- C (Fd-3m), La on C's site, charge -1: HSE (remark: from a small supercell, whose images affect the defect strongly) on-site IFC of La (isotropic) 35.1 eV/Å²
- bare W(110) slab, Mo(CO)6 adsorbed on a full inhibitor layer of methanethiol (bound by MeSH → CH3S* + ½ H2; 8.1 per nm²), surface cell area 1.48 nm², p = 10 Pa: transition-state theory on rev-vdW-DF2//r2SCAN+rVV10 (remark: not checked against measurements; with estimated vibrations) log10 θeq of the intact molecule at 250 °C, neglecting reactions -10.1
- non-crystalline InGaZnO₄, In atom (bonded to 6 O; to 5 O without the defect; 2.56 Å from the defect) at interstitial H (charge -1; as a hydroxyl; nearest metals Ga at 2.5 Å, In at 2.6 Å, Zn at 2.8 Å, Zn at 2.9 Å and In at 3.1 Å): r²SCAN (remark: such values missed their lab check, which had only other elements; a learned potential made the glass; it may ionize in a larger cell; metals trap two of the electrons, and in HSE06 such forms are almost never as stable as charge +1; the sign means little, as η is near 1) ¹¹⁵In quadrupolar coupling constant C_Q -70 MHz, electric field gradient asymmetry parameter 0.97
- gas-phase DI channel e⁻ + C₄H₂ → 2e⁻ + CHCCC⁺ + H, parent molecule: butadiyne: r2SCAN-D4//ωB97X-D3(BJ) thermochemical threshold at 0 K 15.29 eV
- rutile TiO₂ codoped with 1 Al_Ti and 1 Ta_Ti per 8 f.u., most stable ordering in the search, (110) layer under +2% equibiaxial strain, P1 phase, a ≤ b along the ideal rutile axes, evaluated for one domain at constant strain and 0 K: r2SCAN+rVV10 with PBEsol's Born charges and ε∞ (remark: this method missed its lab check; for one orientation of the dopants; seems to include a switch that may be irreversible; the cell is polar, so this may be a frozen ferroelectric's response; r2SCAN+rVV10 missed a lab check of how strain shifts anatase's soft mode; undoped rutile TiO2 comes out much too soft) field-induced polarization perpendicular to the film at 1 MV/cm, for the softer field polarity 17.94 μC cm⁻², dielectric energy storage density under 1 MV/cm perpendicular to the film for the softer field sign 4.70 J/cm³
- monoclinic ordered Sc₀.₁₂₅Al₀.₈₇₅N (Cm), interstitial phosphorus atom, alloy with an ordered atomic arrangement: G0W0@r2SCAN + r2SCAN relaxation energies (remark: a lower state may be missing; the host's gap may be too narrow; not converged with the cell's size; not checked against measurements) acceptor ionization energy (0/-1) 3.80 eV
- fluorine-terminated silicon (110) with one Si-F bond per top-layer atom, etch step (*Si)SiF3 + *Si-F → *Si-*Si + SiF4(g) (SiF4 leaving, with a neighbour's F; once the site has reacted with 2 F2), computational cell spanning 1.25 nm² in the surface plane: RPBE//r2SCAN+rVV10 (remark: r2SCAN+rVV10 missed its lab check on barriers; a higher saddle may lie on the way; the saddle covers only a later part of the step) kinetic barrier 0.83 eV
- biaxially strained (−1.5%) clean Ge(001)-(2×1), reaction PH3(g) → PH2* + H* (dissociative adsorption) at the two atoms of one dimer (bare Ge and bare Ge), cell cross-section 2.48 nm² parallel to the surface: RPBE//r2SCAN+rVV10 (remark: not checked against measurements) E_ads before reaction (negative = bound) -0.39 eV, overall reaction energy, from the separated reactants to the product -0.80 eV
- F-terminated m-ZrO₂(1̄11) (18.0 F nm⁻²), reaction Zr* + 4 F* + 2 CH3OH(g) → Zr vacancy + ZrF2(OCH3)2(g) + 2 HF(g) at a top Zr atom (originally bonded to already come out onto the surface, 6.4 Å from its site, and has 6 F), on a reconstructed surface, cell area 1.33 nm²: rev-vdW-DF2//r2SCAN+rVV10 (remark: r2SCAN+rVV10 missed its lab check on which materials etch; the surface has many rebuilt forms, and lower ones may exist; the surface is metastable, as it has a lower form) overall ΔE per removed atom 2.78 eV
- hydroxylated α-cristobalite SiO₂(101) (4.9 OH/nm², single silanols), etch step (*O)2Si(OH)2 + HF(g) → (*O)SiF(OH)2 + *OH (HF breaking the Si-O back bond; once the site has reacted with 1 H2O), computational cell spanning 1.63 nm² in the surface plane: RPBE//r2SCAN+rVV10 (remark: not checked against measurements) adsorption energy E_ads before reaction (negative = exothermic) -0.39 eV, energy of the product state with respect to the non-interacting reactants -0.06 eV, net energy change from non-interacting reactants to product at the preferred site among those tested -0.23 eV
- H₂O on the bare Ta-terminated θ-TaN(0001) surface, associative (non-dissociative) adsorption at 1.12 nm⁻²: rev-vdW-DF2 (remark: the surface is metastable, as it has a lower form; at best metastable, as a reacted form is lower in r2SCAN+rVV10) shortest bond length between an O atom of the adsorbate and an Ta atom of the surface 2.26 Å
- Pt(001)/P4mm-BaTiO₃(001)/Pt(001) junction in short circuit, 17 cation planes thick, ending in BaO, fcc Pt strained to fit the film, abrupt single-domain model: LDA on r2SCAN+rVV10 geometries (remark: the same calculation in r2SCAN+rVV10 missed its lab check; includes any change in the interface's bonding) n-type Schottky barrier for P away from the electrode relative to P toward it -0.36 eV
- otherwise clean GaAs(001)-c(4×4)α, reaction C2H5* → H* + C2H4(g) (β-hydride elimination; the group's β H atom goes to a surface Ga atom that is two bonds from its site) at the two atoms of one dimer (Ga-C2H5 and bare As), mid-block dimer, 1.28 nm² periodic cell: rev-vdW-DF2//r2SCAN+rVV10 (remark: not checked against measurements; a lower path may exist) forward reaction barrier, Ea,fwd 1.61 eV, reverse activation energy from the adsorbed products 0.36 eV, maximum uphill energy along the full pathway through desorption, from any state to any later one 1.73 eV
- Dy-doped wurtzite AlN with Dy on 16.7% of cation sites, zero stress, one Al₄₀Dy₈N₄₈ SQS supercell, coherent switching path through the planar layered-hexagonal structure: r²SCAN (remark: not checked against measurements) ferroelectric switching barrier 259.4 meV per formula unit, E_reversed − E_initial (dopants fixed in place) 5.6 meV per formula unit, Ps along c (ΔP/2) 120.8 μC cm⁻²
- tetragonal tin monophosphide, (100)-oriented single crystal, current direction [010], completely diffuse boundary scattering at the surfaces: r2SCAN + a Boltzmann size-effect model (remark: not checked against measurements; its bulk resistivity comes from a calculation that missed its lab check) square-wire resistivity at 295 K and 5 nm linewidth 23.6 uOhm cm, square-wire resistivity at 295 K and 10 nm linewidth 14.7 uOhm cm, square-wire resistivity at 295 K and 20 nm linewidth 10.2 uOhm cm
- pair of neutral Ni and Ge atoms in vacuum, spin treatment: unrestricted, state: lowest found: scalar-relativistic r2SCAN excess of α over β electrons at an interatomic distance of 0.6 Å 2, excess of α over β electrons at an interatomic distance of 0.7 Å 2, excess of α over β electrons at an interatomic distance of 0.8 Å 2, excess of α over β electrons at an interatomic distance of 0.9 Å 2, excess of α over β electrons at an interatomic distance of 1.1 Å 2, excess of α over β electrons at an interatomic distance of 1.2 Å 2